Computed values

Compound; System; Theory; Remark; Adsorption energy of the reacted state relative to the gas-phase molecule (negative if exothermic) [eV]
adsorbed SiHCl₃ on a bare β-Si₃N₄ (0001) surface; coverage 0.67 per nm², reacted: split into SiHCl2 (on N and Si) and Cl (on Si), 1 Si-Cl bond opened; ωB97M-V//r2SCAN+rVV10; "not checked against measurements; the surface is metastable, as it has a lower form; other products may be lower"; -4.09
acetic acid adsorbed on bare tetragonal SrTiO3(001), SrO-ended; coverage 0.83 per nm², reacted: split into C2H3O2 (on Sr) and H (on O), 1 O-H bond opened; rev-vdW-DF2//r2SCAN+rVV10; "the real surface's reconstruction is left out; other products may be lower"; -2.41
SiH2Cl2 adsorbed on AlN(10-10), with one F on each top Al and one H on each top N; coverage 1.08 per nm², reacted: split into SiH2FCl (with F from the surface, unbound) and Cl (on Al), 1 Si-Cl bond opened; r2SCAN+rVV10; "not checked against measurements; other products may be lower"; -0.71
SiH₂I₂ adsorption complex on clean Ti(0001); coverage 0.84 per nm², reacted: split into SiH (on Ti), H (on Ti) and 2 × I (on Ti), 1 Si-H and 2 I-Si bonds opened; vdW-DF2; the same calculation in r2SCAN+rVV10 missed its lab check; -5.78
WF₆ on mixed terminal-Cl/bridging-OH chlorinated α-Al₂O₃(0001) at 5.1 and 5.1 per nm² respectively; coverage 0.73 per nm², reacted: WF6Cl (with Cl from the surface, on Al); ωB97M-V//r2SCAN+rVV10; "not checked against measurements; other products may be lower"; -0.45
hexafluoroacetylacetone (enol) adsorbed on bare GaN(10-10); coverage 1.01 per nm², reacted: split into C5HO2F6 (on Ga and N) and H (on N), 1 O-H bond opened; r2SCAN+rVV10; "not checked against measurements; other products may be lower"; -4.22
CF adsorbed on hydroxylated anatase TiO2(001), with 4.7 terminal OH per nm²; coverage 0.78 per nm², reacted: split into CO (with O from the surface, unbound) and F (on Ti), 1 C-F bond opened; rev-vdW-DF2//r2SCAN+rVV10; "not checked against measurements; electrons probably enter the slab's conduction band, so it's sensitive to the cell and method; the real surface's reconstruction is left out; other products may be lower"; -4.38
Si2Cl6 adsorbed on bare hexagonal La2O3(0001); coverage 0.83 per nm², reacted: split into Si2Cl4 (on La and O) and 2 × Cl (on La), 2 Si-Cl bonds opened; HSE06-D3//r2SCAN+rVV10; "not checked against measurements; other products may be lower"; -5.32
EtOH adsorbed on bare diamond(100), with symmetric dimers (2×1); coverage 0.99 per nm², reacted: split into C2H5O (on C) and H (on C), 1 O-H bond opened; HSE06-D3//r2SCAN+rVV10; "the same calculation in r2SCAN+rVV10 missed its lab check; other products may be lower"; -3.56
Cl₂ on the bare In₀.₅Ga₀.₅As(110) surface; coverage 0.69 per nm², reacted: split into Cl (on In) and Cl (on As), 1 Cl-Cl bond opened; RPBE-D3//r2SCAN+rVV10; "the same calculation in r2SCAN+rVV10 missed its lab check; the alloy is an ordered stand-in; other products may be lower"; -3.13
O3 adsorbed on bare TiC(100); coverage 0.82 per nm², reacted: split into 3 × O (on C and Ti), 2 O-O bonds opened; vdW-DF2; "the same calculation in r2SCAN+rVV10 missed its lab check; other products may be lower"; -8.94
HNMe2 adsorbed on GaAs(110), with one OH on each top Ga and one H on each top As; coverage 0.74 per nm², reacted: C2H8N (with H from the surface, unbound); r2SCAN+rVV10; "not checked against measurements; the surface is metastable, as it has a lower form; other products may be lower"; -1.68
ZnEt2 adsorbed on Pt(111), with a quarter layer of O in fcc hollows (2×2); coverage 0.94 per nm², reacted: split into ZnC2H5 (on O and Pt) and C2H5 (on O), 1 Zn-C bond opened; r2SCAN+rVV10; "not checked against measurements; other products may be lower"; -3.29
hexafluoroacetylacetone (enol) adsorbed on bare wurtzite ZnO(10-10); coverage 0.75 per nm², reacted: split into C5HO2F6 (on Zn) and H (on O), 1 O-H bond opened; ωB97M-V//r2SCAN+rVV10; "not checked against measurements; other products may be lower"; -2.73
SF₄ adsorbed at the bare (1̄11) face of monoclinic ZrO₂; coverage 0.75 per nm², reacted: split into SF3 (on O and Zr) and F (on Zr), 1 S-F bond opened; ωB97M-V//r2SCAN+rVV10; "not checked against measurements; other products may be lower"; -3.02
Ta(NMe2)5 adsorbed on bare Ta(110); coverage 0.81 per nm², reacted: split into TaC8H24N4 (on Ta), C2H4N (on Ta) and 2 × H (on Ta), 1 Ta-N and 2 C-H bonds opened; rev-vdW-DF2; "the same calculation in r2SCAN+rVV10 missed its lab check; other products may be lower"; -5.31
O₃ on the fully Ge–H terminated Ge(111) surface; coverage 0.80 per nm², reacted: split into O (on Ge) and O2 (on Ge), 1 O-O bond opened; RPBE-D3//r2SCAN+rVV10; "not checked against measurements; other products may be lower"; -3.70
atomic N adsorbed on α-cristobalite SiO2(101) with 4.9 Cl per nm²; coverage 0.61 per nm², reacted: NCl (with Cl from the surface, on Si); r2SCAN+rVV10; "not checked against measurements; other products may be lower"; -1.43
WCl₅ on clean Si₀.₅Ge₀.₅(100), p(2×2) reconstruction with asymmetric (buckled) dimers; coverage 0.82 per nm², reacted: split into WCl3 (on Ge) and 2 × Cl (on Si), 2 W-Cl bonds opened; RPBE-D3//r2SCAN+rVV10; "the same calculation in r2SCAN+rVV10 missed its lab check; one random arrangement of the alloy; other products may be lower"; -3.01
GaMe3 adsorbed on bare GaSb(110); coverage 0.63 per nm², reacted: split into GaC2H6 (on Sb) and CH3 (on Ga), 1 Ga-C bond opened; rev-vdW-DF2//r2SCAN+rVV10; "the same calculation in r2SCAN+rVV10 missed its lab check; other products may be lower"; -0.99
SiH₂Cl₂ adsorbed on OH-terminated amorphous Ta₂O₅ (4.7 OH nm⁻²); coverage 0.79 per nm², reacted: split into SiH2Cl (on O) and Cl (on Ta), 1 Si-Cl bond opened; r2SCAN+rVV10; "not checked against measurements; one small patch, and a learned potential made the glass; the surface is metastable, as it has a lower form; other products may be lower"; -1.83
SiMe3Cl adsorbed on fluorinated bixbyite In2O3(111), with 10.1 F per nm²; coverage 0.56 per nm², reacted: split into SiC3H9 (on F) and Cl (on In), 1 Si-Cl bond opened; rev-vdW-DF2//r2SCAN+rVV10; "not checked against measurements; one of several forms of this termination; other products may be lower"; -1.61